- gallium phosphide (F4̄3m), three-layer twin on (111), both interfaces combined: r²SCAN expansion normal to the fault 0.031 Å, step in an electron's potential energy across the fault (going towards the cation face) -0.010 eV
- boron arsenide (F4̄3m), APB on (110), after in-plane rigid-body translation from the ideal structure, 3% compressive strain normal to the plane, including work against the constant stress: r²SCAN expansion normal to the fault -0.002 Å
- cadmium sulfide (F4̄3m), (111) lamella of four hexagonal-stacked layers, both interfaces combined: r²SCAN expansion normal to the fault -0.017 Å, step in an electron's potential energy across the fault (going towards the cation face) 0.149 eV
- BeO (P63mc), inversion domain boundary of the type IDB* on (11-20): r²SCAN expansion normal to the fault 0.025 Å
- indium phosphide (F4̄3m), APB on (110), laterally shifted from the ideal geometry, p = 10×10²⁰ cm⁻³: r²SCAN expansion normal to the fault -0.02 Å
- intrinsic (111) fault in a sphalerite-structure Zn₀.₈₃₃Mg₀.₁₆₇Se random alloy, unsegregated: r²SCAN expansion normal to the fault 0.015 Å
- germanium (Fd3̄m), (111) intrinsic stacking fault, 2% in-plane biaxial compression: r²SCAN expansion normal to the fault 0.023 Å
- rhodium aluminide (Pm3̄m), APB on (110), R = 1/2[11̄1], after in-plane sliding away from the ideal structure: r²SCAN (remark: rough) expansion normal to the fault 0.20 Å
- intrinsic fault in the (111) stacking of a random fcc Cu₀.₈₃₃Ga₀.₁₆₇ alloy, unsegregated: r²SCAN (remark: rough) expansion normal to the fault 0.00 Å
- ZnSe (F-43m), intrinsic stacking fault on (111), with 10×10²⁰ free holes per cm³: r²SCAN expansion normal to the fault 0.026 Å
- midpoint of the γ-line for 1/6[112̄] slip on (111) in a disordered fcc Ag₀.₂₅Au₀.₇₅ solid solution, unsegregated: r²SCAN (remark: rough) expansion normal to the fault 0.08 Å
- aluminum nitride (P6₃mc), (101̄0) IDB*, at an electron carrier density ne of 2×10^20 cm^-3: r²SCAN expansion normal to the fault 0.029 Å